r2SCAN predicts that Cu2AuZn2 (space group I4/mmm) has a volume per atom of 13.5 A^3/atom. PBEsol gives L11 PtAg a shear modulus of 66 GPa and an elastic modulus of 178 GPa. HSE06 gives rhombohedral InRh(BO3)2 (space group R-3) a theoretical energy gap of 4.08 eV. r2SCAN gives Rh3Au2Al4 (space group I4/mmm) a theoretical energy gap of 0.00 eV. r2SCAN gives orthorhombic Mn4NiBiTe (space group Ima2) a volume per atom of 19.5 A^3/atom. r2SCAN predicts that orthorhombic Ba2ZnO2F2 (space group Cmce) has a volume per atom of 16.4 A^3/atom. r2SCAN gives the (010) surface of Cs15NaPd8I16Cl32 (space group Imm2) a surface energy σ of 0.26 J/m². r2SCAN+U+rVV10 predicts that monoclinic PbMn4O9 (space group C2/m) has a bulk modulus B of 63 GPa.